Computed values

La8Pb5Ge (space group I-4)
functional: r²SCAN
incompressibility: 47 GPa

Ca3AsI3 (space group I4132)
functional: r²SCAN+rVV10
incompressibility: 26 GPa

Zn2SiO4 phase IV
functional: r²SCAN
incompressibility: 121 GPa

Al3Fe3Mn2 (space group Immm, no. 71)
functional: r²SCAN
incompressibility: 118 GPa

Al4In2O9 (space group P-3c1, no. 165)
functional: r²SCAN
incompressibility: 224 GPa

Sc6SiS4 (space group Cmcm, no. 63)
functional: r²SCAN
incompressibility: 97 GPa

D019 ZrNi3 (space group P63/mmc)
functional: r²SCAN
incompressibility: 188 GPa

SnTiY2O7 (space group Imma, no. 74)
functional: r²SCAN
incompressibility: 194 GPa